Pd substituting for Rh in ScRhCuAl (F-43m) (1 in 8) was studied in DFT (PBEsol), where its density of states within about 0.4 eV of the Fermi level equals 0.534 states/eV per atom. Within DFT (PBEsol), an In dopant on an Au site (InAu) in barium gold zinc germanide BaAuZn₂Ge (#107) (substitution level 1/5) is found to have a density of states within about 0.4 eV of the Fermi level of 0.377 states/eV per atom. An Ir dopant on a Ta site (IrTa) in D022 Pd₃Ta (substitution level 1/9) was studied in DFT (r2SCAN), where its density of states within about 0.4 eV of the Fermi level equals 0.434 states/eV per atom. Within PBEsol+D3(BJ), a neutral Te vacancy in Cu3SiTe4 (I-42m) (32-atom cell) is found to have a density of states within about 0.4 eV of the Fermi level of 0.404 states/eV per atom.